Calculated properties

r²SCAN+rVV10 gives Sn3SbAs2 in P-3m1, #164 a magnetization M of 0.00 μ_B/atom.